{"formula": "Ba5Si3", "sg": "P4/ncc", "case": "lanthanum-for-barium substitution (La_Ba) (13-fold site), 1/20 substitution", "xc": "SevenNet-0 (machine-learned potential)", "ΔE_sub [eV]": -0.03}
{"formula": "Zn3CdMg2O6", "sg": "R3", "xc": "DFT-PBE", "electron effective mass m* [m0]": 0.22}
{"formula": "AlBN2", "sg": "Cm", "case": "mercury-for-aluminum substitution (Hg_Al) (site 2 of 3), 1/9 substitution", "xc": "PBE+D3(BJ)", "lattice parameter along the a axis [Å]": 9.422, "lattice parameter b [Å]": 2.791, "lattice parameter c [Å]": 8.286, "average distance from the dopant site to its 4 nearest neighbors [Å]": 2.172, "lattice volume change on a per-atom basis [%]": 2.299}
{"formula": "hcp Ir", "sg": "P63/mmc", "case": "neutral O interstitial, 36-atom cell, from the pure elements", "xc": "SevenNet-l3i5 (machine-learned potential)", "ΔE_f [eV]": 3.18}
{"formula": "ScAu3", "sg": "P63/mmc", "case": "neutral Au vacancy, 24-atom cell, Au-rich", "xc": "DFT-r2SCAN", "ΔE_f [eV]": 0.97}
{"formula": "ZnHgMgTe3", "sg": "P3m1", "xc": "DFT-r2SCAN", "electron effective mass m* [m0]": 0.08}
{"formula": "wurtzite InSb", "case": "(11-20) surface, t_film = 9.2 Å", "lab value": "InSb (F-43m): ionisation energy 4.77 eV", "xc": "DFT-HSE06", "IP [eV]": 5.14}
{"formula": "Ge7C", "sg": "P3m1", "case": "(11-20) surface, 7.6 Å film", "xc": "DFT-PBEsol", "mean nearest-neighbour distance [Å]": 2.264, "vertical distance between the film's topmost and bottommost nuclei [Å]": 6.829, "shortest interatomic distance [Å]": 1.886}
{"formula": "SbSeI", "sg": "P2_1/c", "lab value": "SbSeI (Pnma): band gap 1.7 eV (single crystal, indirect)", "xc": "HSEsol", "computed largest eigenvalue gap in the neighborhood of the Fermi level [eV]": 1.881, "computed ε(lowest unoccupied) − ε(highest occupied) [eV]": 1.881}
{"formula": "ordered TiTa0.5Nb0.5Al6", "sg": "Pmmm", "case": "neutral vacant aluminum site (Va_Al) (site 1 of 6), 32-site supercell", "xc": "DFT (LDA)", "density of electronic states g(E) within roughly 0.4 eV on either side of the Fermi level [states/eV per atom]": 0.456}
{"formula": "InAlSbBi", "sg": "R3m", "xc": "DFT-PBE", "formation enthalpy [eV per atom]": -0.05}
{"formula": "NiIrSi2", "sg": "Pmc2_1", "case": "(010) surface, t_film = 12.0 Å", "xc": "PET-OMat-S (machine-learned potential)", "surface energy per unit area [J/m2]": 2.55}